Calculated properties

## KIrSeS in P-3m1
r²SCAN results
crystallographic density D_x: 6.54 g/cc
energy above the convex hull of competing phases: 17 meV/atom
cohesive energy of the solid: 4.17 eV atom⁻¹

## Cs2TcO3F3 in P6_3mc, start: r²SCAN
G0W0 from r²SCAN results
lowest direct r2SCAN+G0W0 bandgap: 6.20 eV
r2SCAN-based G0W0 direct–fundamental gap difference: 0.00 eV